Calculated properties

| compound | space group | case | functional | remark | result |
|---|---|---|---|---|---|
| amorphous indium-gallium oxide (1:1 In:Ga) | - | In atom (neighbours O at 2.11, 2.14, 2.29, 2.31 and 2.35 Å; H at 1.80 Å; nearest metal Ga at 3.19 Å; 1.8 Å from the defect) at two interstitial H from a split H2 (charge 0; as one H on metal and a hydroxyl; the metals nearest to either H are In at 1.8 Å, Ga at 2.3 Å, In at 2.7 Å, In at 2.7 Å and In at 2.8 Å) | DFT (r2SCAN) | such values missed their lab check, which had only other elements; a learned potential made the glass | ¹¹⁵In NMR quadrupolar coupling parameter C_Q -290 MHz; electric-field-gradient (EFG) asymmetry η 0.61 |
| GaAs | F-43m | ordered alloy with Bi on 1 of 8 As sites, neutral Ga8As7Bi cell of symmetry F-43m, in shear on (111) along [11-2], other stresses relaxed | DFT (PBEsol) | not checked against measurements; earlier instabilities weren't tested | theoretical shear strength at the first true-stress peak 3.99 GPa; engineering shear strain at peak shear stress 24.5 %; relative change in theoretical shear strength compared with the undoped material -20.9 % |
| α-quartz SiO₂(101̄0) (7.6 vicinal silanols nm⁻²) | - | gain peak (mostly the antisymmetric C-H stretch of CH3 bonded to Si) in the infrared difference spectrum (after less before, reacting groups only, field normal to the surface, 20 cm-1 line width) of the step O-H* + SiMe3(NMe2) → O-SiMe3* + HNMe2, A_cell = 1.3 nm² | r2SCAN+rVV10 | not checked against measurements; the product may have lower forms | integrated absorption intensity A gained per cell, as for one IR line of equal height 8.7 km/mol |
| ordered Ga₀.₇₅Al₀.₂₅P | #215 | As interstitial defect, atomically ordered alloy, growth limit most favourable to defect formation, arsenic chemical potential of 0 eV measured from the element | r2SCAN with HSE06 band edges | a lower state may be missing; the guest may have taken a host atom's site; not checked against measurements | formation energy (charge +1, Fermi level at VBM) 2.83 eV; E_form (E_F at midgap) 3.98 eV |
| aq. Br₂ oxidation of InCl₂(H₂O)-SbH₂ (In-Sb bond, InSb cluster model) | - | stepwise oxidation mechanism, 3 additional explicit waters, etchant concentration 1 mol/L | PBE0-D3(BJ)/SMD//B3LYP-D4 | this method missed its lab check; the change with temperature is unreliable; rough, as its top isn't a saddle; the metal has fewer neighbors than in many solids, so may react far more easily than its film; the metal may hold too few waters; ωB97M-V's barriers on metals are below measured ones | base-10 logarithm of the per-bond Eyring rate in s⁻¹ at 80 °C and an etchant concentration of 1 mol L⁻¹ 8.8 |
| a shorted capacitor of polar (Pca21) ZrO2 (111) between Ru(0001) electrodes | - | 6 cation planes thick, hcp Ru strained to fit the film, abrupt single-domain model, polarization counted from cubic fluorite, polarized from bottom to top, with one O vacancy just under cation plane 6 from the bottom (by its place in the cubic fluorite), on a site that is threefold in the bulk, one per 46 Å², neutral cell | PBEsol on r2SCAN+rVV10 geometries | not checked against measurements | defect formation energy of the vacancy (chemical potential from O₂ at 0 K, no correction applied) 4.48 eV |
| supported 5-atom Re cluster on adsorbate-free C54-TiSi₂(001) | - | prior to any reaction with the substrate | r2SCAN+rVV10 | this method missed its lab check; rests on an intact structure that is metastable against reacting with the surface; the thin slab distorts; the surface is metastable, as it has a lower form | total energy difference, heaped or upright configuration minus flat-lying configuration -0.89 eV |
| thermal ALD of Ni2Al3 on Al-terminated Ni2Al3(10-11) from NiCp2, then AlCl3, then H2 | - | doses: 10 Pa for 2 s then 100 Pa for 10 s then 100 Pa for 10 s, with 5 s purges | a mean-field microkinetic model on rev-vdW-DF2 (worse than guessing on published processes) | this model missed its lab check; the model has no sink for the precursor's carbon, so any that stays limits growth; no growth of Ni2Al3, with solid C favoured; that may be false, as this functional puts deposition too far uphill | net growth per cycle (GPC) of Al at 300 °C -0.010 atoms/nm²; net growth per cycle (GPC) of Ni at 300 °C -0.0066 atoms/nm² |
| vacant Si site near the boundary between SiO₂ and a Si(111) substrate | - | 8.0 Å into the Si from interface 1, at a site bonded to 4 Si | DFT (r2SCAN) | one site in one model; the same calculation in HSE06 missed its lab check | U_eff = E(q+1) + E(q−1) − 2E(q) at q = +1 0.18 eV |
| the reaction Al(CH3CH(CH2)CH3)Cl2* → Al(CH3CH(CH2)CH3)Cl* + Cl* on Al/Ru-terminated RuAl(110) | - | - | r2SCAN+rVV10//rev-vdW-DF2 | the same calculation in rev-vdW-DF2 missed its lab check; the slab's lower magnetic state isn't used | E_TS − E_IS, with the adsorbed reactant as initial state 0.24 eV; transition-state energy relative to the gas-phase reactant -2.65 eV |
| wurtzite AlN | P63mc | interstitial N, charge +3, Cs symmetry, local vibrational mode: the only one, mainly a stretch of N-N | PBEsol at r2SCAN's lattice | - | harm. freq. 2016 cm⁻¹ |
| interstitial-type O defect near the boundary of non-crystalline HfO₂ on non-crystalline In₂O₃ | - | at a depth of 2.5 Å in amorphous HfO₂ from interface 1, bonded to 2 Hf + 1 O for q = +2 and to 3 Hf for q = -2 | hybrid DFT (HSE06) | one site in one model; includes a wider rearrangement of the stack; the defect moves or rebonds away from this site; not converged with the cell's size; its depth differs with its charge; this method missed its lab check | U_eff = E(q+1) + E(q−1) − 2E(q) at q = -1 -1.66 eV |
| isolated H adatom on Al(110) | - | - | transition-state theory on RPBE with r2SCAN+rVV10's prefactor | the same calculation in r2SCAN+rVV10 missed its lab check on barriers | hopping rate per path in the second easiest direction at 25 °C 7.7e+06 s⁻¹; hopping rate per path in the second easiest direction at 100 °C 1.3e+08 s⁻¹; hopping rate per path in the second easiest direction at 250 °C 3.1e+09 s⁻¹; hopping rate per path in the second easiest direction at 400 °C 1.8e+10 s⁻¹ |
| Cu substituting for Si at the (101) twin boundary in MnP-type NiSi | - | substituting for Si 2.6 Å from the boundary plane, one solute atom per 1.01 nm² | DFT (r2SCAN) | not checked against measurements | E_seg vs. substitutional solute in bulk NiSi (E_seg < 0: segregation favored) 0.35 eV |
| anatase titanium(IV) oxide | #141 | N substitutional on O adjacent to a F substitutional on O, charge +1, spin 1/2, about Cs symmetry, nucleus: N with 3 Ti at 2.00 to 2.05 Å, part of the defect and with the most spin | hybrid DFT (HSE06) | this charge is never the stable one | atomic p spin population ρ_p (PAW sphere) 0.535 electrons |
| underdense amorphous InGaZnO₄ of density 5.24 g/cm³ | - | Zn atom (neighbours O at 1.88 and 1.95 Å; H at 1.75 Å; nearest metal Ga at 2.83 Å; 1.74 Å from the defect) at an O vacancy holding one H (charge 0; as H on metal; the missing O was bonded to 2 In, 1 Ga and 1 Zn; nearest metals Zn at 1.7 Å, Ga at 1.9 Å, In at 2.3 Å, In at 2.6 Å and In at 3.9 Å) | DFT (r2SCAN) | a learned potential made the glass; this form is never the stable one in HSE06 | integrated s spin density within the atom's PAW sphere 0.024 electrons; p-electron spin moment of the atom within its PAW sphere 0.038 electrons; d-projected spin population within the atomic PAW sphere 0.012 electrons |
| β-Si₃N₄(101̄0) with NH₂ and NH coverages of 4.5 and 4.5 nm⁻² | - | etch step (*N)3SiF + HCl(g) → (*N)2SiClF + *NH (HCl breaking the Si-N back bond), 1.32 nm² slab model | HSE06-D3(BJ)//r2SCAN+rVV10 with a CCSD(T) cluster correction | r2SCAN+rVV10 missed its lab check on barriers; a higher saddle may lie on the way | transition-state energy relative to the separated reactants 1.07 eV; reverse barrier 0.49 eV |
| In-Ga-Zn oxide (amorphous, 3:1:1 metal atomic ratio) | - | O atom (bonded to 3 In and 1 Ga; 3.08 Å from the defect) at an O vacancy (charge 0; the missing O was bonded to 3 In and 1 Zn; nearest metals In at 2.0 Å, In at 2.1 Å, Zn at 2.5 Å, In at 2.7 Å and Zn at 2.9 Å) | DFT (r2SCAN) | such values missed their lab check; a learned potential made the glass; it may ionize in a larger cell | electric quadrupole coupling constant C_Q of the O-17 nucleus -1.28 MHz; electric-field-gradient (EFG) asymmetry η 0.62 |
| the gas-phase oxidative addition Pt(CH3)2(CO)2 + HI → PtH(CH3)2I(CO)2 | - | - | transition-state theory with Eckart tunneling on CCSD(T)//ωB97X-D3(BJ) | the same calculation in ωB97M-V missed its lab check on rates; may be far slower at low pressure; its basis overbinds saddles with such heavy atoms, so the barrier is probably too low | log10(k_∞/cm³ molecule⁻¹ s⁻¹) at 100 °C -23.4; log10(k_∞/cm³ molecule⁻¹ s⁻¹) at 200 °C -21.3; log10(k_∞/cm³ molecule⁻¹ s⁻¹) at 300 °C -19.9; log10(k_∞/cm³ molecule⁻¹ s⁻¹) at 400 °C -18.9 |
| O vacancy near an interface of the HfO₂/SiO₂/Si(110) stack | - | in a-SiO₂, 1.9 Å from the Si(110)/SiO₂ interface (top Si face, interface 1), site bonded to 2 Si | hybrid DFT (HSE06) | one site in one model; the defect moves or rebonds away from this site | total spin magnetisation in charge state +2 0.00 μB; shortest Si···Si separation across the vacancy, charge state +2 4.47 angstrom |
| Mg at the Σ13 symmetric tilt grain boundary of hcp Ru with boundary plane (314̄0) and tilt axis [0001] | - | area per solute atom of 0.83 nm² | DFT (r2SCAN) | only its sign was checked against measurements; the host has moments that may be an artifact | Rice-Wang ΔW_sep per solute, most favorable free-surface site on either side of the fracture (< 0 embrittling) -1.00 eV; change in work of separation per unit area (solute at its most stable site on either fracture surface) -0.19 J m-2 |
| S-decorated O vacancy near the interface of amorphous ZrO₂ on amorphous Al₂O₃ | - | depth in a-Al₂O₃ = 0.1 Å, relative to interface 1 | DFT (r2SCAN) | one site in one model; a metastable level in HSE06; the passivant doesn't stay bonded at the defect; the defect moves or rebonds away from this site; includes a wider rearrangement of the stack; an unsure charge correction; the same calculation in HSE06 missed its lab check | ε(+6/+5) − E_VBM, a-ZrO₂ 2.22 eV |
| MgAl2O4 spinel | Fd-3m | interstitial Co | r2SCAN with HSE06 band edges | a lower state may be missing; less sure for a partly filled d or f shell; an unsure finite-size correction; the carriers may be the host's own; a charge may not be stable; the host's gap may be too narrow | trap level E_t − E_v (4+/3+) 0.34 eV; trap depth E_c − E_t (4+/3+) 6.85 eV |
| SiCl₂I–ScSi(010) adsorption system (scandium/silicon surface termination, Miller indices in the c < a < b setting) | - | - | RPBE//rev-vdW-DF2 | the same calculation in rev-vdW-DF2 missed its lab check | formation energy relative to HCl(g), SiH₄(g), HI(g) and H₂(g) -3.73 eV |
| surface reaction N₂H₄(ads) → 2 NH₂(ads) on Mo(321) with (CH₃)₃CN preadsorbed at a coverage of 3.0 nm⁻² | - | lateral cell area: 1.67 nm² | harmonic transition-state theory on RPBE//rev-vdW-DF2 | the layer has a lower arrangement that the search missed; the layer rearranges into a higher form than its reference, and a lower one may exist; the search may have missed a lower arrangement of the layer; any barrier to entering the layer is left out | log10 of the reactive sticking probability at 300 °C, assuming no blocking by the layer -3.1 |
| In-Ga-Zn oxide (amorphous, 5:1:3 metal atomic ratio) | - | O atom (bonded to 4 In; to 3 In without the defect; 3.98 Å from the defect) at an O vacancy holding one H (charge -1; as H on metal; the missing O was bonded to 3 In and 1 Zn; nearest metals In at 1.6 Å, In at 2.0 Å, Zn at 2.1 Å, In at 2.7 Å and In at 3.4 Å) | LAK on r2SCAN geometries | such values missed their lab check; a learned potential made the glass; it may ionize in a larger cell; metals trap two of the electrons, and in HSE06 such forms are almost never as stable as charge +1 | electric quadrupole coupling constant C_Q of the O-17 nucleus 3.18 MHz |
| gas-phase dissociative ionization e⁻ + Pd(NH2)(hfac) → Pd(NH2)⁺ + hfac + 2 e⁻ | - | hfac: hexafluoroacetylacetonato | r2SCAN-D4//ωB97X-D3(BJ) | not checked against measurements | thermochemical threshold E_th(0 K) 11.29 eV |
| amorphous indium-zinc oxide (1:5 In:Zn) | - | O vacancy holding one H (charge 0; as H on metal; the missing O was bonded to 1 In and 3 Zn; nearest metals Zn at 1.7 Å, Zn at 2.0 Å, Zn at 2.2 Å, In at 2.7 Å and Zn at 3.2 Å) | DFT (r2SCAN) | not checked against measurements; a learned potential made the glass | second-moment width √M_2 of the full In, Ga and H ESR hyperfine envelope 6.6 mT; standard deviation of the full EPR spectrum due to In, Ga and H hyperfine splittings excluding the largest-contributing nucleus 2.4 mT; spin participation ratio (as a fraction of a cell of about 150 atoms) 0.066 |
| monolayer of MoS2, then modified (S replaced by 2 O: 2.9 per nm²) | - | recoil ejection of O from the surface, individual trajectory of oxygen recoiling perpendicularly outward from the very top of the slab, initial kinetic energy 7.327 eV, 1 O–Mo bond to the surface, 0 K, 1.40 nm² cell | r2SCAN molecular dynamics | - | maximum attractive force on the departing O atom 6.63 eV/Å; O rise at F_max 0.36 angstrom; exit angle relative to the surface normal as the oxygen breaks free 35 deg; E_kin,∥(O) on clearing the surface 0.17 eV; slab kinetic energy as the O atom clears the surface 0.17 eV; displacement of the most displaced slab atom as the oxygen atom clears the surface 0.33 angstrom |
| cubic Y2O3 | Ia-3 | Ge on Y's site next to Ge on Y's site, charge -1, spin 1/2, on the Y site with 6 O at a mean 2.28 Å and the Y site with 6 O at a mean 2.28 Å, about C1 symmetry, nucleus: Y with 6 O at 2.22 to 2.32 Å, 3.83 Å from the atom with the most spin | PBEsol on HSE06 geometries | this charge is never the stable one; the isotropic part lacks core polarization | ⁸⁹Y Fermi contact coupling a_iso -12.2 MHz; anisotropic ⁸⁹Y hyperfine parameter b (A∥ = a + 2b) -1.28 MHz |
| dangling bond on a Si atom back-bonded to three Si, near the interface between SiO₂ and Si-strained Si₀.₇₅Ge₀.₂₅(001) | - | 0.8 Å into the Si0.75Ge0.25 from interface 2, total charge -1, reaction: Si-H → bare Si + H in a nearby bond | hybrid DFT (HSE06) | one path at one site in one model; this method missed its lab check | energy of the transition state relative to the neutral passivated site alone and an electron at the conduction edge of Si0.75Ge0.25 2.47 eV |
| amorphous gallium-zinc oxide (2:1 Ga:Zn) | - | O atom (neighbours Ga at 1.85 Å (which has 4 O), Ga at 1.87 Å (5 O), Zn at 1.98 Å (4 O); 3.85 Å from the defect) at interstitial H (charge -1; as H on metal; nearest metals Ga at 1.6 Å, Ga at 2.0 Å, Ga at 2.5 Å, Ga at 3.1 Å and Zn at 3.4 Å) | r2SCAN ΔSCF | not checked against measurements; a learned potential made the glass; usually not the lowest form at this charge; without the cell's charged background, about 0.2 eV higher per unit of positive charge | ΔBE(O 1s) relative to the O mean in the defect-free film -0.34 eV |